[r²SCAN+rVV10 shifted to the HSE06 gap] triclinic C16H10Br12 (space group P-1, triclinic): refractive index at 589 nm (at 32° from b) = 1.88, refractive index at 589 nm (at 30° from a) = 1.95, refractive index at 589 nm (at 17° from c) = 2.16
[r²SCAN] tetragonal MgAu5Ga (space group P4/mmm, tetragonal): nearest neighbours (Au–Ga) = 2.61 Å, nearest neighbours (Au–Au) = 2.89 Å, nearest neighbours (Mg–Au) = 2.89 Å
[r²SCAN+U+rVV10] monoclinic KMgFe2Cl8 (space group C2/m, monoclinic): states at the Fermi level = 0.74 per eV per atom
[r²SCAN] tetragonal LaRu2Si2 (space group I4/mmm, tetragonal): bulk modulus = 126 GPa
[r²SCAN] tetragonal PdPt4Ag4 (space group I4/mmm, tetragonal): computed band gap = 0.00 eV
[r²SCAN] rhombohedral MgPt4CuGa2 (space group R-3m, rhombohedral): unscreened plasma energy of free electrons = 6.69 eV, least unscreened plasma energy over polarisations = 6.11 eV, lowest plasmon = 19.02 eV, plasmonic quality −ε1/ε2 at 633 nm = 0.42, sunlight absorbed by an opaque piece = 35 %, daylight through a 10 nm film = 38 %
[r²SCAN+rVV10] monoclinic RbAuBrCl2 (space group C2/m, monoclinic): computed least direct gap = 0.74 eV, computed band gap with spin-orbit coupling = 0.62 eV
[r²SCAN+U] BaZnFeF7 (space group P21/c): Curie Weiss temperature = -3.6 K
[r²SCAN+rVV10] orthorhombic PbTe2 (space group Pnnm, orthorhombic): band centre from the valence band top (filled shells, Te 5p) = -2.81 eV
[r²SCAN] rhombohedral Cd2ScPaO6 (space group R3, rhombohedral): energy above hull = 51 meV/atom, cohesive energy = 5.75 eV/atom, density = 7.29 g/cm³, formation energy with spin-orbit coupling = -2.801 eV/atom
[r²SCAN] orthorhombic Ca3MgGa3 (space group Cmcm, orthorhombic): states at the Fermi level = 0.59 per eV per atom
[r²SCAN] cubic YScIrPd (space group F-43m, cubic): absorption of a small sphere in water (400 to 700 nm) = 24 μm²/μm³, absorption of a small sphere in water (700 to 1350 nm) = 5.6 μm²/μm³
[r²SCAN+rVV10] rhombohedral Ba3MnAmS6 (space group R-3c, rhombohedral): net magnetic moment = 0.91 μB/atom
[r²SCAN+rVV10 shifted to the HSE06 gap] KAsS3 (space group P21): refractive index at 589 nm (along b) = 2.34, refractive index at 589 nm (at 12° from c) = 2.47, refractive index at 589 nm (at 21° from a) = 2.75
[r²SCAN+rVV10] monoclinic Ba2SnSbAs (space group P2_1/m, monoclinic), 121Sb nuclear gamma resonance (NGR) spectrum: isomer shift against InSb (Sb) = -0.01 mm/s, quadrupole coupling (Sb) = 13.40 mm/s, field gradient Vzz (Sb) = -30.6 ×10²¹ V/m², field gradient's asymmetry (Sb) = 0.55
[r²SCAN+SOC] monoclinic K2Mg3F8 (space group C2/m, monoclinic): valence spin splitting = 0.00 meV, valence spin splitting coefficient α = 0.00 eV Å, conduction spin splitting = 0.00 meV, conduction spin splitting coefficient α = 0.00 eV Å
[HSE] orthorhombic barium hexafluorozirconate (space group Cmme, orthorhombic): computed least direct gap = 8.77 eV, computed band gap with spin-orbit coupling = 8.70 eV
[r²SCAN] Hf2Ga (space group I4/mcm): permittivity at 633 nm (ε1) = 2.1, permittivity at 633 nm (ε2) = 13
[HSE] hexagonal KCrAlH6 (space group P-6m2, hexagonal): computed least direct gap = 1.26 eV
[r²SCAN+U] monoclinic Mn(VO)2(PO4)2 (space group P2_1/c, monoclinic): bulk over shear modulus = 1.83, longitudinal sound speed = 6.83 km/s, transverse sound speed = 3.84 km/s, mean sound speed = 4.27 km/s, Debye temperature = 561 K, minimum lattice thermal conductivity = 1.6 W/(m K)
[r²SCAN] rhombohedral SrAgAuZn (space group R3m, rhombohedral): bulk modulus = 53 GPa
[r²SCAN] orthorhombic Ca3Au (space group Pnma, orthorhombic) (remark: metallic, and in good metals electrons carry most of the heat): bulk over shear modulus = 2.61, longitudinal sound speed = 3.21 km/s, transverse sound speed = 1.61 km/s, mean sound speed = 1.81 km/s, Debye temperature = 168 K, minimum lattice thermal conductivity = 0.35 W/(m K)
[r²SCAN] orthorhombic LaAu3Al2 (space group Cmcm, orthorhombic): colour CIELAB (L*) = 77, colour CIELAB (a*) = 0.00, colour CIELAB (b*) = 2, colour CIELAB (C*) = 2
[r²SCAN+U] rhombohedral NiZrF6 (space group R-3, rhombohedral): bulk modulus = 13 GPa